{"formula": "m-hafnium oxide", "case": "Si(Hf)-W(Hf), charge +1, spin 1/2, about C1 symmetry, nucleus: Hf with 7 O at 2.07 to 2.24 Å, 3.47 Å from the atom with the most spin", "xc": "DD-PBE0 on HSE06 geometries", "remark": "hardly checked against measurements for such a metal; the isotropic part lacks core polarization", "Hf-177 isotropic HFCC [MHz]": 9.78, "¹⁷⁷Hf anisotropic hyperfine parameter b (A∥ = a + 2b) [MHz]": 0.58}